Simulation summary

MoNb2ZrS8 (space group Pmm2)
functional: rVV10
remark: doubtful: two programs disagree under rVV10
magnetic moment per atom: 0.08 Bohr magnetons per atom

In3Ga3As2Sb4 (space group C222)
functional: MVS
DOS within ~0.4 eV of EF: 0.338 states/eV per atom

BiCu7O12 (space group Im-3)
functional: DFT (r2SCAN)
cell length a: 7.269 Å

MgCd2Hg2Te5 (space group Cm), neutral Hg vacancy (site 1 of 2), 30-atom cell, from the pure elements
functional: hybrid DFT (HSE06)
remark: doubtful: it includes the strain energy of another functional's geometry
E_form: 2.82 eV

Ta4WCr (space group P4/mmm), (110) surface, 6.7 Å film
functional: DFT (r2SCAN)
E_surf: 2.88 J/m²

NaGeP (space group P63mc)
functional: DFT (r2SCAN)
cell length a: 3.644 Å
c lattice constant: 11.27 Å

(010) Cu2SiSeTe2 surface (space group Cmc21), 3.5 Å film
functional: WC
remark: doubtful: it includes the strain energy of another functional's geometry
E_surf: 0.36 J/m²

(010) Rb2HOCl surface (space group P21/m), 8.8 Å film
functional: sX-LDA
computed smallest direct gap: 4.446 eV

BiBaK (space group P63/mmc)
functional: vdW-DF2
remark: doubtful: it includes the strain energy of another functional's geometry
formation energy per atom: -0.80 eV/atom

CaSnS2 (space group P4/nmm), (101) surface, 7.6 Å film
functional: DFT (PBEsol)
computed smallest direct gap: 1.250 eV

In2Sc3YN6 (space group P-3m1), neutral antisite Sc on the In sublattice, 36-atom cell
functional: r2SCAN+D3(BJ)-ATM
computed width of the largest electronic gap close to EF: 1.228 eV
computed HOMO-LUMO energy gap ΔEHL: 1.228 eV

(100) InLaO surface (space group P4/nmm), 8.1 Å film
functional: hybrid DFT (HSE06)
remark: doubtful
DOS within ~0.2 eV of EF: 0.459 states/eV per atom

Ir2Sc3Mg, (110) surface slab, about 9 Å thick (on the ordered crystal's own axes)
functional: vdW-DF3-opt2
E_vac − EF: 3.89 eV

Hg3Cd3SeTe5 (space group Pmm2), neutral Cd vacancy (site 1 of 3), 24-atom cell, from the pure elements
functional: SevenNet-l3i5 (machine-learned potential)
E_form: 1.66 eV

EuB3O6 (space group C2/c), neutral O vacancy (site 2 of 3), 40-atom cell
functional: DFT (PBEsol)
average nearest-neighbor outward relaxation at the defect site: 0.382 Å
largest atomic shift in the host crystal: 0.886 Å

Al5NiFe4 (space group P4/mmm)
functional: DFT (r2SCAN)
remark: doubtful: it relaxed to a cell whose proportions differ from the given one's by over 8%
average volume per atom: 12.3 Å3/atom

chalcopyrite ZnGeAs2, Ti substituting for Zn, 1 in 8
functional: DFT (PBEsol)
total magnetic moment per cell: 1.926 Bohr magnetons
largest atomic spin magnetic moment: 1.055 Bohr magnetons

(110) AlIrSc2 surface (space group P4/mmm), 9.3 Å film
functional: PET-OMat-S (machine-learned potential)
E_surf: 1.33 J/m²

(0001) BeO surface (space group P63/m), 4.1 Å film
functional: TASK
remark: doubtful: the result may have an error that comes from the set-up or the analysis
computed electronic band gap: 7.40 eV
experiment: bulk BeO (P63mc): band gap = 10.59 eV (ground-state structure, not zinc-blende; at Γ)

Al3Ni3Ru2Si2 (space group Amm2)
functional: DFT (r2SCAN)
average volume per atom: 12.0 Å3/atom

Ag3In (space group P63/mmc), Pb substituting for In, 1 in 6
functional: DFT (r2SCAN)
DOS within ~0.4 eV of EF: 0.304 states/eV per atom

(010) Pd4Pt3Hf surface (space group Immm), 9.9 Å film
functional: DFT (r2SCAN)
E_vac − EF: 4.87 eV

VCr3 (space group Cmcm), (110) surface, 9.3 Å film
functional: SOGGA
E_vac − EF: 3.97 eV

(10-10) Ga2Rh2Ge surface (space group P-3m1), 10.7 Å film
functional: N12
remark: doubtful: it includes the strain energy of another functional's geometry
E_surf: 1.57 J/m²